Calculations on spinel ZnGa2O4 (Fd-3m, #227) with r2SCAN with HSE06 band edges yield a p-type Fermi-level pinning energy relative to the valence band maximum of 2.04 eV and an n-type doping limit below the CBM of -0.42 eV. With DFT-HSE06, we obtain for Ca at the Y position (CaY) in C-type Y2O3 a (-/0) defect level above the top of the valence band of 0.60 eV and a (-/0) defect level below the bottom of the conduction band of 5.06 eV.